Q: What does RPBE + Boltzmann transport give for SnP in I4mm (remark: the same calculation in r2SCAN missed its lab check)?
A: The electron mean free path λ along a at 295 K, from the ρλ product and the phonon-limited resistivity is 12.1 nm, the phonon-limited electron mean free path at 295 K along the c axis, calculated as ρλ divided by the phonon-limited resistivity is 12.0 nm, the λe along a (current-weighted, T = 295 K) is 12.5 nm and the c-axis electron mean free path at 295 K (current-weighted average) is 11.4 nm.

Task: estimate the RPBE + Boltzmann transport result for Mo3B2 in P4/mbm (remark: the same calculation in r2SCAN missed its lab check).
Answer: electron mean free path λ along a at 295 K, from the ρλ product and the phonon-limited resistivity 4.06 nm, phonon-limited electron mean free path at 295 K along the c axis, calculated as ρλ divided by the phonon-limited resistivity 3.52 nm, λe along a (current-weighted, T = 295 K) 4.51 nm and c-axis electron mean free path at 295 K (current-weighted average) 4.03 nm

Task: estimate the RPBE + Boltzmann transport result for gamma TiAl (remark: the same calculation in r2SCAN missed its lab check).
Answer: electron mean free path λ along a at 295 K, from the ρλ product and the phonon-limited resistivity 5.16 nm, phonon-limited electron mean free path at 295 K along the c axis, calculated as ρλ divided by the phonon-limited resistivity 3.56 nm, λe along a (current-weighted, T = 295 K) 5.53 nm and c-axis electron mean free path at 295 K (current-weighted average) 5.06 nm

Task: estimate the PBEsol + Boltzmann transport result for Li in Im-3m.
Answer: carrier mean free path of the electrons at 295 K, as the ρλ product over the electron-phonon resistivity 8.55 nm and current-weighted average mean free path of electrons at 295 K 11.4 nm

Q: What does r2SCAN+SOC + Boltzmann transport give for Au2Be in I4/mmm (remark: the same calculation in r2SCAN missed its lab check)?
A: The electron mean free path λ along a at 295 K, from the ρλ product and the phonon-limited resistivity is 9.41 nm, the phonon-limited electron mean free path at 295 K along the c axis, calculated as ρλ divided by the phonon-limited resistivity is 9.34 nm, the λe along a (current-weighted, T = 295 K) is 10.1 nm and the c-axis electron mean free path at 295 K (current-weighted average) is 9.58 nm.

Task: estimate the r2SCAN+SOC + Boltzmann transport result for L12 TaIr3 in Pm-3m (remark: the same calculation in r2SCAN missed its lab check).
Answer: carrier mean free path of the electrons at 295 K, as the ρλ product over the electron-phonon resistivity 15.6 nm and current-weighted average mean free path of electrons at 295 K 18.0 nm

Task: estimate the PBEsol + Boltzmann transport result for L10 PtZn in P4/mmm (remark: the same calculation in r2SCAN missed its lab check).
Answer: electron mean free path λ along a at 295 K, from the ρλ product and the phonon-limited resistivity 36.0 nm, phonon-limited electron mean free path at 295 K along the c axis, calculated as ρλ divided by the phonon-limited resistivity 33.4 nm, λe along a (current-weighted, T = 295 K) 38.1 nm and c-axis electron mean free path at 295 K (current-weighted average) 36.2 nm

Q: What does r2SCAN + Boltzmann transport give for Heusler ScCu2In (remark: this method missed its lab check)?
A: The carrier mean free path of the electrons at 295 K, as the ρλ product over the electron-phonon resistivity is 9.64 nm and the current-weighted average mean free path of electrons at 295 K is 10.4 nm.

Q: What does r2SCAN + Boltzmann transport give for B2 PdIn (remark: this method missed its lab check)?
A: The carrier mean free path of the electrons at 295 K, as the ρλ product over the electron-phonon resistivity is 8.86 nm and the current-weighted average mean free path of electrons at 295 K is 9.93 nm.

Task: estimate the r2SCAN + Boltzmann transport result for ZrNi2Si2 in I4/mmm (remark: this method missed its lab check).
Answer: electron mean free path λ along a at 295 K, from the ρλ product and the phonon-limited resistivity 7.38 nm, phonon-limited electron mean free path at 295 K along the c axis, calculated as ρλ divided by the phonon-limited resistivity 8.40 nm, λe along a (current-weighted, T = 295 K) 8.40 nm and c-axis electron mean free path at 295 K (current-weighted average) 9.27 nm

Task: estimate the r2SCAN + Boltzmann transport result for Ag2ScAl in Fm-3m (remark: this method missed its lab check).
Answer: carrier mean free path of the electrons at 295 K, as the ρλ product over the electron-phonon resistivity 8.18 nm and current-weighted average mean free path of electrons at 295 K 8.84 nm

Task: estimate the PBEsol + Boltzmann transport result for Ni3Si in Pm-3m (remark: the same calculation in r2SCAN missed its lab check).
Answer: carrier mean free path of the electrons at 295 K, as the ρλ product over the electron-phonon resistivity 7.55 nm and current-weighted average mean free path of electrons at 295 K 10.9 nm